DFT results

Crystal  Space group  Method  Static powder d$_{eff}$ [pm/V]  Maximum co-polarised NLO coefficient d in the static limit [pm/V]
Na4Zn3V3O12Cl  P-43n  r2SCAN, static, by perturbation theory  2.17  2.96
HgAl2Te4  I-4  r2SCAN, static, by perturbation theory  64.58  88.23
NaPS$_{2}$  Cc  r2SCAN, static, by perturbation theory  8.93  21.05
Mg$_{2}$Sb$_{3}$B$_{4}$F$_{25}$  P3  r2SCAN, static, by perturbation theory  1.24  1.80
V$_{2}$PbSrLi$_{2}$O$_{8}$  Pc  r2SCAN, static, by perturbation theory  3.62  5.95